First-principles data

r2SCAN run on beta-Ga2O3, N-for-O substitution (N_{O}), charge -1, on the O site with 4 Ga at 1.87 to 2.07 Å, atom: O with 4 Ga at 1.84 to 2.15 Å, 2.7 Å from the defect finished: O Bader charge q (ground state) = -1.32 e, Δq_Bader(O) relative to the pristine bulk = -0.01 e
transition-state theory on ωB97M-V//r2SCAN+rVV10 run on amorphous Al2O3 with 7.2 OH per nm², 1,2,4-triazole adsorbed, 1.11 nm² cell, gas at 10 Pa (remark: not checked against measurements; includes a surface proton's move; one patch of a glass that a learned potential made; the slab has a lower form) finished: log10 θ_mol,eq (fractional, non-reactive) at 250 °C = -0.1
optB88-vdW//rev-vdW-DF2 run on *SiCl2F2 → *SiClF2 + *Cl on t-WSi2(112) (tetragonal phase, Si-terminated) (remark: not checked against measurements) finished: reaction energy with each species adsorbed separately = -1.33 eV
LAK on r2SCAN geometries run on amorphous 1:2:1 indium-gallium-zinc oxide, O atom (bonded to 3 Ga at 1.84 to 2.02 Å), quenched structure 1, no defects (remark: such values missed their lab check; a learned potential made the glass; the sign means little, as η is near 1) finished: electric quadrupole coupling constant C_Q of the O-17 nucleus = 3.21 MHz
HSE06//r2SCAN+rVV10 run on aminated monoclinic HfO2(001), with 3.8 bridging NH2 and 3.8 bridging OH per nm², after adsorbing 3.8 HCl per nm², 1.05 nm² cell (remark: a rebuilt layer, which a real surface needn't reach; the starting surface has a lower form) finished: VBM position of the slab on the absolute vacuum scale = -6.53 eV, LUMO level of the slab relative to vacuum = -1.34 eV
r2SCAN ΔSCF on r2SCAN+rVV10 geometries run on hydroxylated m-ZrO2(-111) at a bridging OH coverage of 4.5 nm⁻², C atom (in C11H24HfN3; bonded to H, 2 C and Hf; one of 5 alike) of reacted HfCp(NMe2)3 (turned into C11H24HfN3 (with H from the slab, on O)), 0.75 nm⁻² coverage (remark: not checked against measurements; other products may be lower) finished: C 1s chemical shift ΔE_b against C with H, 2 C and Hf neighbours in HfCp(NMe2)3 vapour = -0.20 eV, initial-state part of the C 1s shift (relative to C bonded to H, 2 C and Hf in gaseous HfCp(NMe2)3) = 0.55 eV, final-state (screening) part of the C 1s shift (relative to C bonded to H, 2 C and Hf in gaseous HfCp(NMe2)3) = -0.75 eV
HSE06 run on 4H-SiC, Na-for-Si substitution (Na_{Si}), substitutional site 2a, coordination number 4 with C ligands, mean bond length at the site 1.88 Å (remark: the host's gap may be too narrow) finished: (3−/2−) thermodynamic transition level above the valence band edge = 2.17 eV, (3−/2−) thermodynamic transition level below the conduction band edge = 0.97 eV
PBE0-D3(BJ) on r2SCAN+rVV10 geometries run on B- and P-doped silica glass with B:P:Si = 3:2:14 (simulated as Si28B6P4O75), reaction P=O + NH3 → P(NH2)-OH of one molecule with one P=O bond, at one 1.45 Å bond picked for a low transition state, with the attacked P bonded to O at 1.45, O at 1.56, O at 1.57 and O at 1.58 Å, and the double bond's O to P at 1.45 Å, the 2nd of 2 such (remark: the same calculation in r2SCAN+rVV10 missed its lab check on reaction energies; the glass is a bond-switching model) finished: E(product) − E(empty glass) − E(free molecule) = 0.36 eV
PBEsol ΔSCF on r2SCAN+rVV10 geometries run on α-cristobalite SiO2(101) with 4.9 single silanols per nm², Hf atom (in C8H12HfNO2; bonded to N, 2 O and 5 C, and to O of the surface) of the adsorbed product of the step O-Hf(C5H5)(NMe2)2* + HCOOH → O-Hf(C5H5)(NMe2)(O2CH)* + HNMe2 (earlier: HfCp(NMe2)3 binds at O-H and loses NMe2 as HNMe2), coverage 0.61 per nm² (remark: its lab check passed, but had no case like this; its calibration, in a metal, may not carry over; the product may have lower forms; less sure for a transition metal in a compound) finished: Hf 4f7/2 core-level binding energy (CLBE, from the surface's pre-adsorption vacuum level, aligned to one measured peak) = 21.35 eV
RPBE + defect scattering theory run on CuAl2 (space group I4/mcm), Mg-for-Al substitution (Mg_{Al}) (remark: not checked against measurements) finished: Δρ_0,avg/c in the dilute limit = 2.23 μΩ cm per at.%
RPBE on r2SCAN+rVV10 geometries run on single Ni atom on free-standing graphene with a one-ring six-atom hole (remark: the same calculation in r2SCAN+rVV10 missed its lab check) finished: depth of the deepest binding site below the free-atom energy (positive if bound) = 6.22 eV, ΔE at the most stable site, relative to an adatom on the defect-free sheet = -5.47 eV
ωB97M-V/SMD//B3LYP-D4 run on the second transition state in the aqueous oxidation of the Si-Si bond of SiH2(OH)-SiH2CH3 (a cluster model of carbon-doped silicon) by H2O2, 3 further explicit waters, etchant at 1 mol/L, multistep oxidation; at this point: Si-O forms, Si-Si breaks, O-O breaks and H transfer finished: Wiberg bond order between the central Si and the leaving Si = 0.76, intrinsic atomic orbital partial charge on the central silicon atom = 0.98 e, charge of the departing Si atom in the intrinsic atomic orbital basis = 0.57 e
LC-ωPBE-D3(BJ)/SMD//B3LYP-D4 with no outer waters run on aqueous conversion of [TiO(H3PO4)(H2O)4]²⁺ (distorted octahedral, singlet, ligand bound by 1 phosphoryl O, protonated at phosphoryl O ×3) to [TiO(H3PO4)(H2O)5]²⁺ (pentagonal bipyramidal, singlet, ligand bound by 1 phosphoryl O, protonated at phosphoryl O ×3), balanced by liquid water; ligand, in any protonation state: phosphate (remark: not checked against measurements) finished: standard free energy change ΔG° at 25 °C = 33.9 kJ/mol
LC-ωPBE-D3(BJ)/SMD//B3LYP-D4 run on H3O⁺-mediated Ge–O bond hydrolysis in Ge(OH)F2–OGe(OH)3 (GeO2 cluster model) in aqueous solution, plus 3 explicit H2O, etchant conc. 1 M, proceeding associatively (remark: this method missed its lab check; probably too high, as the hydronium must stay beside the bond) finished: Δ‡G at 25 °C (greatest increase from the reactants or any preceding local minimum) = 60.3 kJ/mol, log10(k_Eyring/s⁻¹) per bond at 25 °C with 1 mol/L etchant = 2.2
r2SCAN run on amorphous InGaZnO4 (cooled at 3 K/ps), O atom (bonded to 2 In and 1 Zn; 3.14 Å from the defect) at an O vacancy holding one H (charge +1; as H on metal; the missing O was bonded to 3 Ga; nearest metals Ga at 1.6 Å, Ga at 2.1 Å, Ga at 2.7 Å, Ga at 2.8 Å and In at 3.3 Å) (remark: such values missed their lab check; a learned potential made the glass; includes a lasting rearrangement of the glass) finished: electric quadrupole coupling constant C_Q of the O-17 nucleus = 4.56 MHz, EFG tensor asymmetry = 0.73
ωB97M(2)//PBE0-D3(BJ) run on gas-phase reaction TeCl(NHtBu) → TeCl + NHtBu (remark: not checked against measurements; spin-orbit coupling is treated only roughly) finished: BDE_298 = 229.6 kJ/mol